Calculated properties

[r²SCAN] amorphous In-Ga-Zn oxide (In:Ga:Zn = 2:1:2), In atom (bonded to 4 O; to 5 O without the defect; 2.40 Å from the defect) at an O vacancy holding one H (charge +1; as H on metal; the missing O was bonded to 1 In, 1 Ga and 1 Zn; nearest metals Ga at 1.6 Å, Zn at 2.0 Å, In at 2.4 Å, Zn at 3.5 Å and Zn at 3.7 Å) (remark: such values missed their lab check, which had only other elements; a learned potential made the glass): quadrupole coupling C_Q of ¹¹⁵In = 268 MHz, field-gradient asymmetry η = 0.13
[LAK on r2SCAN geometries] amorphous mixed oxide of indium, gallium and zinc in the atomic proportions 10:1:1, In atom (bonded to 5 O at 2.10 to 2.26 Å), quenched structure 3, no defects (remark: such values missed their lab check, which had only other elements; a learned potential made the glass): quadrupole coupling C_Q of ¹¹⁵In = -97 MHz
[LAK on r2SCAN geometries] amorphous mixed oxide of indium, gallium and zinc in the atomic proportions 3:1:2, In atom (bonded to 5 O; 3.94 Å from the defect) at interstitial H (charge +1; as a hydroxyl; nearest metals Zn at 2.3 Å, Zn at 2.5 Å, Zn at 2.5 Å, In at 2.6 Å and In at 2.7 Å) (remark: such values missed their lab check, which had only other elements; a learned potential made the glass): quadrupole coupling C_Q of ¹¹⁵In = 207 MHz
[HSE06 on r2SCAN geometries] amorphous In-Ga-Zn oxide (In:Ga:Zn = 4:2:3), In atom (with a share of the trapped electrons; neighbours O at 2.08, 2.13, 2.23 and 2.52 Å; nearest metal Ga at 2.69 Å; 1.69 Å from the defect) at an O vacancy (charge 0; the missing O was bonded to 1 In, 1 Ga and 1 Zn; nearest metals Ga at 1.5 Å, In at 1.7 Å, Zn at 2.3 Å, In at 3.2 Å and Zn at 3.4 Å) (remark: such values missed their lab check, which had only other elements; a learned potential made the glass): quadrupole coupling C_Q of ¹¹⁵In = -375 MHz, field-gradient asymmetry η = 0.39
[LAK on r2SCAN geometries] amorphous indium-gallium oxide (1:1 In:Ga), In atom (bonded to 5 O; 3.98 Å from the defect) at an O vacancy holding one H (charge -1; as H on metal; the missing O was bonded to 3 In and 1 Ga; nearest metals Ga at 1.7 Å, In at 1.8 Å, In at 2.5 Å, Ga at 3.6 Å and Ga at 3.7 Å) (remark: such values missed their lab check, which had only other elements; a learned potential made the glass; metals trap two of the electrons, and in HSE06 such forms are almost never as stable as charge +1): quadrupole coupling C_Q of ¹¹⁵In = -373 MHz
[LAK on r2SCAN geometries] amorphous InGaZnO4 cooled from the melt at 270 K/ps, In atom (bonded to 6 O at 2.08 to 2.40 Å), quenched structure 6, no defects (remark: such values missed their lab check, which had only other elements; a learned potential made the glass; the sign means little, as η is near 1): quadrupole coupling C_Q of ¹¹⁵In = 187 MHz
[r²SCAN] amorphous indium-gallium oxide (1:2 In:Ga), In atom (bonded to 5 O at 2.05 to 2.26 Å), quenched structure 1, no defects (remark: such values missed their lab check, which had only other elements; a learned potential made the glass): quadrupole coupling C_Q of ¹¹⁵In = 275 MHz, field-gradient asymmetry η = 0.22
[r²SCAN] amorphous mixed oxide of indium, gallium and zinc in the atomic proportions 1:3:6, In atom (bonded to 5 O; to 6 O without the defect; 2.43 Å from the defect) at an O vacancy (charge +2; the missing O was bonded to 1 In and 3 Zn; nearest metals Zn at 2.2 Å, In at 2.4 Å, Zn at 2.8 Å, Ga at 3.0 Å and Zn at 3.0 Å) (remark: such values missed their lab check, which had only other elements; a learned potential made the glass): quadrupole coupling C_Q of ¹¹⁵In = 147 MHz, field-gradient asymmetry η = 0.26